Calculated properties

Calculations on the band of the O-H stretch of weakly hydrogen-bonded OH bonded to Si (the higher in wavenumber of 2 such; 2 modes per cell) at the reacting site before the step O-H* + Ir(EtCp)(cod) → O-Ir(cod)* + EtCpH (cod = 1,5-cyclooctadiene) on α-cristobalite SiO2(101) slab bearing 4.9 single silanols (≡Si-OH) per square nanometer of surface (1.6 nm² supercell) with PBEsol (remark: not checked against measurements; rough, from few k-points) yield an in-plane IR intensity per cell (x + y) of 790 km/mol.